Computed values

Crystal	Symmetry	System	Method	Remark	Result
hexagonal germania	-	V_{O}-H_{i} associate, 0 charge state, S = 1/2, symmetry close to C1	hybrid DFT (HSE06)	this charge is never the stable one	spin population summed over all Ge atoms 0.61 electrons; spin population summed over all H atoms 0.00 electrons; spin population summed over all O atoms 0.39 electrons
beta-silicon nitride	-	Ge_{Si}-H_{i} associate, net charge 0, electron spin 1/2, roughly Cs local symmetry	PBEsol on HSE06 geometries	this charge is never the stable one	spin population summed over all Ge atoms 0.47 electrons; spin population summed over all H atoms 0.00 electrons; spin population summed over all N atoms 0.49 electrons; spin population summed over all Si atoms 0.04 electrons
monoclinic ZrO2	P21/c	Ge on Zr's site, charge +1, spin 1/2, about C1 symmetry	hybrid DFT (HSE06)	-	spin population summed over all Ge atoms 0.00 electrons; spin population summed over all O atoms 1.04 electrons; spin population summed over all Zr atoms -0.04 electrons
zinc-blende SiGe	-	Ge_{i} center, ordered alloy phase, net charge +1, electron spin 1/2, defect symmetry ≈ Cs	PBEsol on HSE06 geometries	this charge is never the stable one	spin population summed over all Ge atoms 0.41 electrons; spin population summed over all Si atoms 0.59 electrons